Computed values

* L12 MnNi₃ (space group Pm-3m, no. 221), +1% uniaxial strain along [001]: r2SCAN lowest optical phonon at the zone centre (negative if imaginary) 212.1 cm⁻¹
* paramontroseite vanadium dioxide: PBEsol lowest optical phonon at the zone centre (negative if imaginary) 55.36 cm⁻¹
* K2Be2PAs (space group P-6m2): PET-OMat-S (machine-learned potential) lowest optical phonon at the zone centre (negative if imaginary) 68.49 cm⁻¹
* trigonal C1 Si5 (space group P3m1, no. 156), at 6 GPa: r2SCAN lowest optical phonon at the zone centre (negative if imaginary) 101.4 cm⁻¹
* hexagonal Al1 C1 Mo1 Ta1 (space group P6₃mc, no. 186): PET-OMat-S (machine-learned potential) lowest optical phonon at the zone centre (negative if imaginary) 61.92 cm⁻¹
* tetragonal Pb1 Te2 (space group I4/mcm, no. 140): LDA lowest optical phonon at the zone centre (negative if imaginary) -27.41 cm⁻¹
* rhombohedral As1 Cd1 In1 S1 (space group R3m, no. 160): MACE-MPA-0 (machine-learned potential) lowest optical phonon at the zone centre (negative if imaginary) 44.95 cm⁻¹
* H3SBr (space group R3m), -1.5% uniaxial strain along [1-100]: PBEsol+D4 lowest optical phonon at the zone centre (negative if imaginary) 123.4 cm⁻¹